Computed values

Q: What does DFT-r2SCAN give for AlTa in P6<sub>3</sub>/mmc, No. 194?
A: The resistivity from phonons at 300 K (in the basal plane) is 11.10 μΩ cm, the resistivity from phonons at 300 K (along c) is 29.18 μΩ cm, the electron-phonon coupling constant λ is 0.414 and the electrons' mean free path at 300 K is 10.07 nm.
Experimentally, AlTa (phase not stated) has a resistivity of 27 μΩ cm.

Q: What does DFT-PBEsol give for CuTlGeS4 in I-4 (remark: doubtful)?
A: The static permittivity is 15.